{"formula": "monoclinic Mg2In2O5", "sg": "C2/m", "xc": "SevenNet-l3i5+D3(BJ) (machine-learned potential)", "compression modulus [GPa]": 121}